{"formula": "hexagonal Mg3Sn(0001) surface", "sg": "P63/mmc, No. 194", "case": "film thickness 5.1 Å", "xc": "PBE", "density of states within about 0.2 eV of the Fermi energy [states/eV per atom]": 0.537}
{"formula": "Li2F", "sg": "P-3m1", "case": "(11-20) surface, 5.8 Å film", "xc": "RPBE", "density of states within about 0.2 eV of the Fermi energy [states/eV per atom]": 0.153}